Calculated properties

We ran DFT-HSE06 on NH4CuPO4·H2O [Pmn21] and found that its largest sphere-integrated Cu moment magnitude is 0.80 μ_B.
When TaCuS2 [P63mc] is calculated with DFT-r2SCAN, the shear modulus μ is 66.5 GPa, the Young modulus is 171 GPa, the Poisson's ratio (μ) is 0.29, the theoretical density is 7.91 g/cm^3, the B is 134 GPa and the universal anisotropy factor AU is 0.14.
We ran r2SCAN shifted to the HSE06 gap+SOC on InBi3Se6 [R3m] and found that its refractive index n (λ → ∞) is 4.26, its electronic contribution to the dielectric constant is 18.2, its 589 nm refractive index is 5.16, its long-wavelength birefringence is 0.249, its optical birefringence at 589 nm is 0.116 and its photon energy at which the direct absorption coefficient reaches 1 μm⁻¹ is 0.51 eV.
When CuRe2O8 [P-1] is calculated with r2SCAN+U+rVV10, the copper 3d occupation number per atom is 9.1, the centroid of the occupied Cu 3d PDOS (E_VBM = 0) is -3.11 eV, the rhenium 5d occupation number per atom is 3.9, the centroid of the occupied Re 5d PDOS (E_VBM = 0) is -4.60 eV, the oxygen 2p occupation number per atom is 4.7 and the centroid of the occupied O 2p PDOS (E_VBM = 0) is -2.52 eV.
We ran DFT-r2SCAN on V12PtSn3 [Pmmm] and found that its largest sphere-integrated spin magnetisation is 1.32 μ_B and its energy difference E_non-AM − EAM between the most stable non-altermagnetic and altermagnetic orders is -14 meV per magnetic atom.
When Al12PdSc4 [Im-3m] is calculated with DFT-r2SCAN, the Drude plasma energy ħΩ_p is 2.78 eV, the Fermi-surface rms average of vF is 4.06 ×10⁵ m/s and the electrical resistivity times electron MFP is 28.8 ×10⁻¹⁶ Ω m².
We ran DFT-r2SCAN on monoclinic NbO5P [P21/c] and found that its electron effective mass along [010] is 0.40 m_0.
We ran DFT-r2SCAN on YAgC2O6 [C2/c] and found that its stiffness coefficient c11 is 152 GPa, its stiffness coefficient c12 is 85.0 GPa, its stiffness coefficient c13 is 44.7 GPa, its stiffness coefficient c22 is 70.2 GPa, its stiffness coefficient c23 is 33.4 GPa and its stiffness coefficient c33 is 175 GPa.